Computed values

At the r2SCAN level, TaRuAs in F-43m (remark: signs depend on the cell's orientation) shows an optical-phonon contribution to the Pockels tensor element r41 of -1.15 pm/V. According to r2SCAN, ordered BeSn0.5Ge0.5As2 in I-4, tetragonal (remark: signs depend on the cell's orientation) has an optical-phonon contribution to the Pockels tensor element r63 of 0.13 pm/V, an optical-phonon contribution to the Pockels tensor element r41 of 0.56 pm/V, an optical-phonon contribution to the Pockels tensor element r51 of 0.01 pm/V and an optical-phonon contribution to the Pockels tensor element r13 of -0.07 pm/V. According to r2SCAN, indium metaphosphate in Cc, monoclinic (remark: signs depend on the cell's orientation) has an optical-phonon contribution to the Pockels tensor element r23 of 0.44 pm/V, an optical-phonon contribution to the Pockels tensor element r42 of 0.01 pm/V, an optical-phonon contribution to the Pockels tensor element r21 of 0.32 pm/V, an optical-phonon contribution to the Pockels tensor element r33 of 0.15 pm/V, an optical-phonon contribution to the Pockels tensor element r11 of 0.15 pm/V and an optical-phonon contribution to the Pockels tensor element r51 of -0.11 pm/V. At the r2SCAN and r2SCAN+rVV10 level, InSbSe in Cm, monoclinic (remark: signs depend on the cell's orientation) shows an optical-phonon contribution to the Pockels tensor element r33 of -1.35 pm/V, an optical-phonon contribution to the Pockels tensor element r11 of -3.20 pm/V, an optical-phonon contribution to the Pockels tensor element r13 of -1.29 pm/V, an optical-phonon contribution to the Pockels tensor element r31 of -1.66 pm/V, an optical-phonon contribution to the Pockels tensor element r51 of -0.92 pm/V and an optical-phonon contribution to the Pockels tensor element r53 of -0.56 pm/V. At the r2SCAN and r2SCAN+rVV10 level, HoCsSiS4 in P212121, orthorhombic (remark: signs depend on the cell's orientation) shows an optical-phonon contribution to the Pockels tensor element r52 of 0.54 pm/V, an optical-phonon contribution to the Pockels tensor element r63 of 0.16 pm/V and an optical-phonon contribution to the Pockels tensor element r41 of 0.08 pm/V. At the r2SCAN level, SrAg2GeS4 in I222 (remark: signs depend on the cell's orientation) shows an optical-phonon contribution to the Pockels tensor element r52 of -2.85 pm/V, an optical-phonon contribution to the Pockels tensor element r41 of -1.83 pm/V and an optical-phonon contribution to the Pockels tensor element r63 of -1.33 pm/V. At the r2SCAN and r2SCAN+rVV10 level, Ga2ZnTe3Se in P1, triclinic (remark: signs depend on the cell's orientation) shows an optical-phonon contribution to the Pockels tensor element r41 of 0.21 pm/V, an optical-phonon contribution to the Pockels tensor element r63 of 0.12 pm/V, an optical-phonon contribution to the Pockels tensor element r52 of 0.18 pm/V, an optical-phonon contribution to the Pockels tensor element r23 of 0.32 pm/V, an optical-phonon contribution to the Pockels tensor element r42 of -0.06 pm/V and an optical-phonon contribution to the Pockels tensor element r51 of -0.54 pm/V. At the r2SCAN and r2SCAN+rVV10 level, orthorhombic GeS2 in Fdd2 (remark: signs depend on the cell's orientation) shows an optical-phonon contribution to the Pockels tensor element r51 of -1.07 pm/V, an optical-phonon contribution to the Pockels tensor element r13 of -0.24 pm/V, an optical-phonon contribution to the Pockels tensor element r33 of -0.54 pm/V, an optical-phonon contribution to the Pockels tensor element r42 of 0.63 pm/V and an optical-phonon contribution to the Pockels tensor element r23 of 0.44 pm/V.